DFT results

CCCHCHCO* → CHCHCC* + CO* on Ir(100) by RPBE//rev-vdW-DF2 (remark: not checked against measurements) → ΔE_r (each adsorbed species calculated separately) -0.96 eV